Computed values

When Al₂GeS in I-42d (element: Al) is calculated with r²SCAN+rVV10, harmonic, the 1D u_rms(Al) at 298 K (r2SCAN) is 0.099 Å.